Computed values

We ran transition-state theory on r²SCAN+rVV10 on the reaction MoCl5 → MoCl4* + Cl* at a full inhibitor layer of butanethiol (bound by BuSH → C4H9S* + ½ H2; 5.9 per nm²), less one molecule per cell, on Cu (100), bare (at a gas pressure of 10 Pa, in a 1.01 nm² simulation cell) (remark: not checked against measurements; an inhibitor lifts off the surface, over an unknown barrier; from a constrained structure, not a true saddle; includes a rearrangement of the surface; the adsorbed precursor is ionized, so this holds only at about one per cell; the inhibitors move aside, over an unknown barrier; the reference layer relaxed to a lower form; the top may be a constrained point on the way into the layer; with estimated vibrations) and found that its log10(ν / s⁻¹) of the reaction out of the adsorbed state at 400 °C is 12.9 and its log10 of the rate constant from the adsorbed state in s⁻¹ at 400 °C is 1.9.

When the reaction O-[C3H9Si]* + WOCl4 → O-WCl4(O[C3H9Si])* at a full inhibitor layer of (dimethylamino)trimethylsilane (bound by SiMe3(NMe2) + H* → SiC3H9* + C2H7N; 2.7 per nm²) on OH-terminated amorphous Al2O3 (7.2 OH nm⁻²) (at a gas pressure of 10 Pa, in a 1.11 nm² simulation cell) is calculated with transition-state theory on r²SCAN+rVV10 (remark: not checked against measurements; one patch of a glass that a learned potential made; the slab has a lower form; with estimated vibrations), the log10(ν / s⁻¹) of the reaction out of the adsorbed state at 400 °C is 11.6 and the log10 of the rate constant from the adsorbed state in s⁻¹ at 400 °C is 0.5.

We ran transition-state theory on r²SCAN+rVV10 on the reaction MoO2(acac)2 → C10H13MoO6* + H* (by C-H scission; MoO2(acac)2 = bis(acetylacetonato)dioxomolybdenum) at a full inhibitor layer of (dimethylamino)trimethylsilane (bound by SiMe3(NMe2) → SiC5H14N* + ½ H2; 2.0 per nm²) on W (110), bare (at a gas pressure of 10 Pa, in a 1.48 nm² simulation cell) (remark: not checked against measurements; with estimated vibrations) and found that its log10(ν / s⁻¹) of the reaction out of the adsorbed state at 250 °C is 13.1 and its log10 of the rate constant from the adsorbed state in s⁻¹ at 250 °C is -13.7.

When the reaction Si-H* + Ru(PhEt)(Et-chd) → Si-Ru(Et-chd)(PhEt·H)* (Ru(PhEt)(Et-chd) = (1-ethyl-1,4-cyclohexadiene)(ethylbenzene)ruthenium) on 4H-SiC(0001), with one H on each top Si atom (0.98 nm² cell, gas at 10 Pa) is calculated with transition-state theory on r²SCAN+rVV10 (remark: this method missed its lab check on sticking probabilities; a higher saddle may lie on the way; a lower path may exist; crowded by its periodic images; on the hexagonally stacked one of this polytype's two terraces; with estimated vibrations), the log10(ν / s⁻¹) of the reaction out of the adsorbed state at 250 °C is 13.8 and the log10 of the rate constant from the adsorbed state in s⁻¹ at 250 °C is -9.7.

We ran transition-state theory on r²SCAN+rVV10 on the reaction Hf(OiPr)4 → Hf(OiPr)3* + OiPr* (Hf(OiPr)4 = tetraisopropoxohafnium) on Co (0001), bare (at a gas pressure of 10 Pa, in a 1.47 nm² simulation cell) (remark: this method missed its lab check on sticking probabilities) and found that its log10(ν / s⁻¹) of the reaction out of the adsorbed state at 250 °C is 13.3 and its log10 of the rate constant from the adsorbed state in s⁻¹ at 250 °C is 9.4.

We ran transition-state theory on r²SCAN+rVV10 on the reaction Mo(CO)6 → Mo(CO)5* + CO* at a full inhibitor layer of methanesulfonic acid (bound by MeSO3H → CH3SO3* + ½ H2; 5.6 per nm²) on bare TiN(100) surface (at a gas pressure of 10 Pa, in a 1.78 nm² simulation cell) (remark: not checked against measurements; from a constrained structure, not a true saddle; its electronic state is in doubt; with estimated vibrations) and found that its log10(ν / s⁻¹) of the reaction out of the adsorbed state at 250 °C is 10.6 and its log10 of the rate constant from the adsorbed state in s⁻¹ at 250 °C is -54.9.

When the reaction Mo(NtBu)2(NMe2)* + H2 → MoH(NtBu)(NHtBu)(NMe2)* (with further changes of bonds) on amorphous TiO2 (4.1 OH per nm²) with Mo(NtBu)2(NMe2)2 chemisorbed at a surface O-H site as O-Mo(NtBu)2(NMe2)* after loss of one dimethylamine molecule (at a gas pressure of 10 Pa, in a 1.46 nm² simulation cell) is calculated with transition-state theory on r²SCAN+rVV10 (remark: not checked against measurements; one patch of a glass that a learned potential made; other bonds change too; the precursor's own reaction is doubtful; with estimated vibrations), the log10(ν / s⁻¹) of the reaction out of the adsorbed state at 250 °C is 11.7 and the log10 of the rate constant from the adsorbed state in s⁻¹ at 250 °C is 5.9.

We ran transition-state theory on r²SCAN+rVV10 on the reaction O-H* + Hf(MeCp)2Me(OMe) → O-Hf(MeCp)2(OMe)* + CH4 (Hf(MeCp)2Me(OMe) = methoxo(methyl)bis(methylcyclopentadienyl)hafnium) on Si(100)-(2×1):OH,H (one pair per dimer, OH confined to one side of the dimer row) (at a gas pressure of 10 Pa, in a 1.18 nm² simulation cell) (remark: this method missed its lab check on sticking probabilities; with estimated vibrations) and found that its log10(ν / s⁻¹) of the reaction out of the adsorbed state at 250 °C is 10.7 and its log10 of the rate constant from the adsorbed state in s⁻¹ at 250 °C is 5.3.